Computed values

WMoCSi in P3m1 was studied in PBEsol, where its density of states N(E) averaged over approximately E_F ± 0.2 eV equals 0.344 states/eV per atom, its mean Fermi velocity ⟨v_F⟩ equals 4.468 10⁵ m/s, its Hill shear modulus equals 170.6 GPa, its Hill Young's modulus E_H equals 427.3 GPa, its elastic constant C11 equals 446.8 GPa and its elastic constant C12 equals 180.5 GPa.
tetragonal Pt₂Si (-0.5% biaxial strain in the (001) plane) was studied in PBEsol, where its density of states N(E) averaged over approximately E_F ± 0.2 eV equals 0.241 states/eV per atom, its mean Fermi velocity ⟨v_F⟩ equals 10.82 10⁵ m/s, its Drude ħω_p (rms average over x, y and z) equals 7.309 eV, its Drude ħω_p (ab-plane component) equals 6.098 eV, its Drude ħω_p (c-axis component) equals 9.267 eV and its directionally averaged resistivity–mean free path product equals 10.80 10⁻¹⁶ Ω m².
Hf3SiN4 in Pm-3m was studied in LDA (VWN), where its density of states N(E) averaged over approximately E_F ± 0.2 eV equals 0.284 states/eV per atom.
Within PBE, L12 ScAl₃ is found to have a density of states N(E) averaged over approximately E_F ± 0.2 eV of 0.329 states/eV per atom and a mean Fermi velocity ⟨v_F⟩ of 7.280 10⁵ m/s.
Within LDA, B11 TiCu is found to have a density of states N(E) averaged over approximately E_F ± 0.2 eV of 0.600 states/eV per atom and a mean Fermi velocity ⟨v_F⟩ of 3.843 10⁵ m/s.
HfZr₂AlN₄ in I-4m2 was studied in PBEsol, where its density of states N(E) averaged over approximately E_F ± 0.2 eV equals 0.203 states/eV per atom, its Hill shear modulus equals 173.0 GPa, its Hill Young's modulus E_H equals 425.6 GPa, its elastic constant C11 equals 544.7 GPa, its elastic constant C12 equals 119.6 GPa and its elastic constant C13 equals 114.5 GPa.
CsCl-type RuSi in Pm-3m (+1.5% uniaxial strain along [110]) was studied in PBE (remark: doubtful), where its density of states N(E) averaged over approximately E_F ± 0.2 eV equals 0.134 states/eV per atom.
VAl₃ in I4/mmm (on the lattice of TaAl3) was studied in PBEsol, where its density of states N(E) averaged over approximately E_F ± 0.2 eV equals 0.233 states/eV per atom and its mean Fermi velocity ⟨v_F⟩ equals 2.026 10⁵ m/s.
Within LDA, γ-MoC in P-6m2 is found to have a density of states N(E) averaged over approximately E_F ± 0.2 eV of 0.212 states/eV per atom and a mean Fermi velocity ⟨v_F⟩ of 5.649 10⁵ m/s.
CaCu₂Si₂ in I4/mmm (on the lattice of SrCu2Si2) was studied in WC, where its density of states N(E) averaged over approximately E_F ± 0.2 eV equals 0.313 states/eV per atom.
CuZnO₂ in I-42d was studied in r²SCAN, where its density of states N(E) averaged over approximately E_F ± 0.2 eV equals 0.479 states/eV per atom, its electron spin polarization in an energy window around E_F equals -93.11 % and its largest local magnetic moment (spin contribution) equals 0.607 μ_B.
AgNiAl₃ in P3m1 was studied in LDA (VWN), where its density of states N(E) averaged over approximately E_F ± 0.2 eV equals 0.196 states/eV per atom.